Computed values

Calculations on α-LiBO2 (at 6 GPa) with PBE (remark: doubtful) yield an effective mass of electrons of 1.79 m_0.
With PBE+D4, we obtain for hexagonal ordered K0.5Li0.5Te in P63/mmc (at 2 GPa) (remark: without LO-TO splitting) a highest optical phonon frequency at Γ of 202 cm^-1.